Computed values

* hydroxylated α-Al$_{2}$O$_{3}$(0001) (15.3 bridging OH/nm²), band of the symmetric Si-Cl stretch of Cl bonded to Si (mixed with the motion of the slab's own bonds; skeletal bend at Si bonded to three Cl and O; one mode per cell) at the reacting site after the step O-H* + SiCl4 → O-SiCl3* + HCl, lateral cell size 1.4 nm²: r²SCAN+rVV10 (remark: the product may have lower forms) mean length of the bonds involved in the stretch 2.061 Å, interatomic force constant along the bond axis, from the Cartesian Hessian 12.8 eV/Å²
* a-SiO$_{2}$ with an OH site density of 4.1 sites/nm², reaction O-H* + RuO4 → O-RuO3(OH)* at a full inhibitor layer of butylphosphonic acid (bound by BuPO3H2 + OH* → PC4H10O3* + H2O; 3.4 per nm²), less one molecule per cell,, lateral cell area: 1.45 nm²: HSE06-D3(BJ)//r²SCAN+rVV10 (remark: not checked against measurements; an unconfirmed saddle; one patch of a glass that a learned potential made; the slab has a lower form) ΔE‡ relative to the separated reactants 0.92 eV, reaction barrier from the adsorbed state 1.61 eV, shift of the transition-state energy by the inhibitor, inhibited less uninhibited surface, each at its best site 0.11 eV
* wurtzite-structure Al$_{0.67}$Sc$_{0.33}$N with 8.33% of its cation sites occupied by B, (0001) film, -1% biaxial strain, one Al$_{28}$Sc$_{16}$B$_{4}$N$_{48}$ SQS: LDA (remark: not checked against measurements) open-circuit longitudinal sound velocity along the c axis 7.80 km/s
* InGaZnO4 in P2/m, Si on Ga's site next to interstitial O, Ga and Zn ordered in rows, charge 0, spin 1/2, about C1 symmetry, nucleus: O with 1 Si at 1.70 Å and 1 Zn at 1.93 Å, part of the defect and with the most spin: HSE06 (remark: this charge is never the stable one) ¹⁷O HFC principal value A$_{ii}$ (lowest in magnitude) 35.8 MHz, ¹⁷O HFC principal value A$_{ii}$ (second largest in magnitude) 36.2 MHz, oxygen-17 hyperfine interaction tensor eigenvalue farthest from zero -226 MHz, core contribution to the ¹⁷O Fermi contact term 74.7 MHz
* CH$_{2}$CC/Ir(211): RPBE//rev-vdW-DF2 (remark: the same calculation in rev-vdW-DF2 missed its lab check) E$_{form}$ using CH$_{4}$ gas and H$_{2}$ gas as references 3.41 eV
* dissociative ionization of gaseous C(OH) by electron impact yielding C⁺ + OH + 2 e⁻: r²SCAN-D4//ωB97X-D3(BJ) (remark: not checked against measurements) thermodynamic threshold energy at 0 K 17.22 eV
* otherwise H-terminated Si(001)-2×1, band of the symmetric Si-H stretch of SiH3 bonded to Ge (one mode per cell) at the reacting site after the step SiH3Cl(g) → SiH3* + Cl* (at neighbouring atoms of two dimers in one row (bare Ge and bare Ge)), lateral cell size 2.4 nm²: r²SCAN+rVV10 (remark: the product may have lower forms) mean length of the bonds involved in the stretch 1.484 Å, interatomic force constant along the bond axis, from the Cartesian Hessian 16.7 eV/Å²
* ruthenium in P6$_{3}$/mmc, substitutional Zr solute on the Ru site at a coherent (10$\bar{1}$2) twin boundary: r2SCAN net Bader charge on Zr at the tighter of the fault-plane sites 1.49 e, Zr nearest-neighbour distance at the tighter fault-plane site 2.587 Å, Bader charge on Zr in the bulk-like region far from the fault 1.58 e, nearest-neighbor distance of Zr far from the fault 2.706 Å, relaxation volume Ω$_{rel}$ in the bulk-like region distant from the fault 6.7 Å^3